{"formula": "hexagonal Fe3Ge", "case": "-1.2% [0001] uniaxial strain", "xc": "PET-OMat-S (machine-learned potential)", "strain energy per atom [meV/atom]": 1.178, "σ_uniaxial (tensile > 0) [GPa]": -2.670}
{"formula": "Pb3Se2SnTe2", "sg": "No. 99", "xc": "DFT (LDA)", "theoretical bandgap energy [eV]": 0.35}
{"formula": "BrCl2Cs3", "sg": "No. 187", "case": "-0.8% [0001] uniaxial strain", "xc": "DFT-PBEsol", "conduction-band effective mass [m_0]": 0.39}
{"formula": "BaPbHfNbO6", "sg": "P4/nmm", "xc": "DFT-r2SCAN", "mean atomic volume [Å³/atom]": 13.9}
{"formula": "CsRhS2 (cesium rhodium sulfide)", "sg": "No. 166", "xc": "DSH", "theoretical bandgap energy [eV]": 2.40}
{"formula": "HfMnRhGe (hafnium manganese rhodium germanide)", "sg": "No. 216", "xc": "PET-OMat-S+D3(BJ) (machine-learned potential)", "bulk elastic modulus [GPa]": 202}
{"formula": "ReSe7TeW3", "sg": "No. 156", "xc": "DFT-PBEsol", "density of states N(E) averaged over approximately EF ± 0.4 eV [states/eV per atom]": 0.204}
{"formula": "MnNi3S4 (manganese nickel sulfide)", "sg": "No. 215", "xc": "DFT-PBEsol", "isotropic Poisson ratio (VRH)": 0.312, "longitudinal sound speed in the polycrystalline material [km s⁻¹]": 5.084, "S-wave velocity of the polycrystalline material [km s⁻¹]": 2.659, "Debye temperature from elastic constants [K]": 349.5}
{"formula": "rock-salt TiC", "sg": "Fm-3m", "xc": "DFT-r2SCAN", "remark": "without LO-TO splitting", "highest optical phonon frequency at Γ [cm^-1]": 509}
{"formula": "C10H4Br2N4S4", "sg": "P21/c", "case": "at 4 GPa", "xc": "DFT (LDA)", "theoretical bandgap energy [eV]": 1.17}
{"formula": "Co-In compound CoIn3", "sg": "No. 136", "case": "uniaxially strained by +2.25% along [110], zero transverse strain", "xc": "optPBE-vdW", "theoretical bandgap energy [eV]": 0.00}
{"formula": "Pt-Al-Sn compound PtAl4Sn", "sg": "No. 123", "xc": "PET-OMat-S (machine-learned potential)", "arithmetic mean of the Voigt and Reuss shear moduli [GPa]": 14.74, "Young's modulus E in the Hill approximation [GPa]": 41.58, "C11 [GPa]": 119.9, "C12 [GPa]": 55.46, "C13 [GPa]": 64.75, "C33 [GPa]": 91.80}
{"formula": "Fe-Co-Mn-Ni compound Fe3CoMnNi", "sg": "No. 99", "xc": "PBEsol+SOC", "net spin moment [μB/atom]": 1.79}
{"formula": "KZC (K2ZnCl4)", "sg": "No. 12", "xc": "SevenNet-0+D3(BJ) (machine-learned potential)", "arithmetic mean of the Voigt and Reuss shear moduli [GPa]": 9.59, "Young's modulus E in the Hill approximation [GPa]": 25.07, "isotropic Poisson ratio (VRH)": 0.307, "longitudinal sound speed in the polycrystalline material [km s⁻¹]": 3.554, "S-wave velocity of the polycrystalline material [km s⁻¹]": 1.876, "Debye temperature from elastic constants [K]": 214.0}
{"formula": "C10H12P2", "sg": "P-1", "xc": "r2SCAN+D3(BJ)", "E_form [eV/atom]": -0.04}
{"formula": "Fe4CoMn3B4 (iron cobalt manganese boride)", "sg": "No. 38", "xc": "DFT-r2SCAN", "density of states N(E) averaged over approximately EF ± 0.4 eV [states/eV per atom]": 0.549, "spin polarisation of the electronic states near the Fermi level [%]": -22.26, "maximum spin magnetic moment on a single atom [Bohr magnetons]": 2.926}
{"formula": "GeN2Ti4", "sg": "No. 63", "xc": "DFT-r2SCAN", "density of states N(E) averaged over approximately EF ± 0.4 eV [states/eV per atom]": 0.478}
{"formula": "Fe-Co-Mn-Ni compound Fe6CoMn2Ni3", "sg": "No. 99", "xc": "DFT-PBEsol", "remark": "doubtful", "density of states N(E) averaged over approximately EF ± 0.4 eV [states/eV per atom]": 1.124, "spin polarisation of the electronic states near the Fermi level [%]": -16.33, "maximum spin magnetic moment on a single atom [Bohr magnetons]": 2.524}
{"formula": "Mg-V-Ni compound Mg3VNi4", "sg": "No. 166", "xc": "SevenNet-0 (machine-learned potential)", "bulk elastic modulus [GPa]": 115}
{"formula": "Hf2VTe6 (hafnium vanadium telluride)", "sg": "No. 12", "xc": "rev-vdW-DF2", "E_form [eV/atom]": -0.61}
{"formula": "TiPt2S2Se4", "sg": "P3m1", "xc": "rev-vdW-DF2", "remark": "doubtful: it includes the strain energy of another functional's geometry", "E_form [eV/atom]": -0.70}
{"formula": "Zr-Os-Co-Ga compound ZrOsCoGa", "sg": "No. 216", "xc": "optPBE-vdW", "E_form [eV/atom]": -0.37}
{"formula": "Co-Al-Cu compound Co2AlCu", "sg": "No. 99", "xc": "DFT (LDA)", "net spin moment [μB/atom]": 0.60}
{"formula": "Sc-Co-Ga compound Sc3CoGa", "sg": "No. 194", "xc": "MACE-MPA-0 (machine-learned potential)", "bulk elastic modulus [GPa]": 74}